Simulation summary

The O–As complex (O_As–As_Ga) in zinc-blende AsGa (trigonal C_3v center, charge q = +1) was studied in r2SCAN, where its mean bond length d_O–Ga from the defect O to its 3 nearest Ga atoms (64-atom host supercell, 1×1×1 k-mesh) equals 1.999 Å and its total spin magnetic moment equals 0 Bohr magnetons.